* monoclinic Zn3CdS2SeTe (space group Cm, No. 8): PBEsol calculated energy band gap 0.39 eV
* orthorhombic Ga3AlP2As2 (space group Amm2, No. 38), +1.2% uniaxial strain parallel to [010]: r2SCAN calculated energy band gap 1.44 eV
* cubic PbSrTiZrO6 (space group F-43m, No. 216): HSE06 calculated energy band gap 4.02 eV
* SnPtSe4 (tin platinum selenide), two-dimensional crystal, +1.2% in-plane uniaxial strain perpendicular to the shortest lattice vector: PW91 calculated energy band gap 0.86 eV
* GaAs (gallium arsenide): B3LYP calculated energy band gap 1.59 eV [measured: band gap 1.42 eV (cubic, direct)]
* AgF (space group P63/mmc): PBE (remark: doubtful: so small a gap may close between the k-points) calculated energy band gap 0.04 eV [measured: AgF (rocksalt, Fm-3m): band gap 2.8 eV (indirect)]
* orthorhombic intermetallic MnFePtNi (space group Pmmm, No. 47), biaxially strained by +1% in the (100) plane: revPBE (remark: not the ground state) calculated energy band gap 0.00 eV
* cubic Ca3PF3 (space group Pm-3m, No. 221): PBE calculated energy band gap 2.23 eV
* monoclinic La2OSe2 (space group P2_1/c, No. 14), biaxially strained by +1.6% in the (001) plane: PBEsol calculated energy band gap 1.94 eV
* CsLuTi2O6 (space group Amm2), at 1.5 GPa: PBEsol calculated energy band gap 2.35 eV
* monoclinic Na2TaNbO6 (sodium tantalum niobium oxide) (space group C2/c, No. 15): PBE calculated energy band gap 3.86 eV
* trigonal Cd6S3Se2Te (space group P3m1, No. 156), biaxially strained by -1.5% in the (0001) plane: RPBE calculated energy band gap 0.00 eV
* GeSb2STe3, two-dimensional crystal: HSE06 calculated energy band gap 0.51 eV
* rhombohedral intermetallic Mg5In (space group R32, No. 155): PW91 calculated energy band gap 0.00 eV
* tetragonal intermetallic MnFePdNi5 (space group P4/mmm, No. 123), biaxially strained by -0.75% in the (001) plane: PBEsol calculated energy band gap 0.00 eV
* 2H-WSe2, biaxially strained by +1.5% in the (0001) plane: GFN1-xTB (tight binding) calculated energy band gap 1.36 eV [measured: unstrained WSe2 (2H, P63/mmc): band gap 1.2 eV (bulk, indirect)]
* eta-Hf3N2, (0001)-plane biaxial strain: +2%, cell clamped out of plane: r2SCAN calculated energy band gap 0.00 eV
* monoclinic intermetallic Co2Au2In3Al3 (space group Pm, No. 6), biaxially strained by +1.2% in the (001) plane: PBE calculated energy band gap 0.00 eV
* NiSb2Te4, two-dimensional crystal, in-plane ε_xx = ε_yy = +1%: PBE calculated energy band gap 0.00 eV
* tetragonal NaLi2CuO2 (sodium lithium copper oxide) (space group I4mm, No. 107), biaxially strained by -3% in the (001) plane: PBE calculated energy band gap 2.67 eV
* BeCdZnS3 (space group P3m1): HSE06@PBE calculated energy band gap 2.77 eV
* BiOI (space group Pnma): HSE06@PBE calculated energy band gap 2.82 eV [measured: BiOI (matlockite, P4/nmm): band gap 1.7 eV (indirect, approximate value)]
* monoclinic ScLuTa2O8 (scandium lutetium tantalum oxide) (space group P2, No. 3): r2SCAN calculated energy band gap 4.58 eV
* tetragonal PdNiGe (palladium nickel germanide) (space group P4/nmm, No. 129), biaxially strained by +1.5% in the (001) plane: PW91 calculated energy band gap 0.00 eV